Simulation summary

VSnS<sub>4</sub> (space group P2<sub>1</sub>/c), neutral S<sub>V</sub> center, vs. pure elements, 24 atoms/cell by DFT (PBEsol) → ΔE<sub>f</sub> 3.3 eV
Pb<sub>2</sub>RuBiO<sub>6</sub>, film with its surfaces parallel to the (001) planes, around 8 Å in thickness, indices relative to the ordered structure's axes, outermost Pb exchanged for Sn by hybrid DFT (HSE06) → magnetization M 0.3 Bohr magnetons per atom
Sc3Co2Si4 (space group C2/m), (010) surface, 5.8 Å film by DFT (PBEsol) → specific surface energy 2.1 J/m^2
Sc<sub>4</sub>AsBi<sub>3</sub> (space group Cmmm) by PET-MAD-S 1.6 (machine-learned potential) → average volume per atom 25 A^3/atom
Ti<sub>2</sub>RhNiSb<sub>2</sub> (space group R3m), (11-20)-oriented surface, 4.2 Å slab by PBEsol+SOC → specific surface energy 1.5 J/m^2
Sc<sub>4</sub>IrCoNi<sub>2</sub> (space group R-3m), (11-20)-oriented surface, 4.4 Å slab by DFT (PBEsol) → specific surface energy 1.5 J/m^2
ZrTiCoNiGe2 (space group Pm) by PET-OMat-S (machine-learned potential) → polycrystalline shear wave velocity 3.162 km/s, Debye temperature derived from elastic moduli 427.1 K
ScFeC<sub>2</sub> (space group P4/nmm), (100)-oriented surface, 8.3 Å slab by r2SCAN+rVV10 → work function 3.7 eV
Zn2STe (space group R3m), neutral S vacancy (site 2 of 2), 32-atom cell, from the pure elements by DFT (PBEsol) → ΔE<sub>f</sub> 3.6 eV
SrCu<sub>2</sub>O<sub>3</sub> (space group Cmmm), Sb<sub>Cu</sub> center, site fraction 1/12 by DFT (r2SCAN) → DOS near E<sub>F</sub> (about ±0.4 eV) 0.286 states/eV per atom
LiMgCl<sub>2</sub>Br (space group P2<sub>1</sub>/m), (001)-oriented surface, 9.0 Å slab by r2SCAN+rVV10 → ionization potential 8.1 eV
HfNbAg (space group P4/nmm), (100) surface, 6.8 Å film by hybrid DFT (HSE06) → DOS near E<sub>F</sub> (about ±0.2 eV) 0.757 states/eV per atom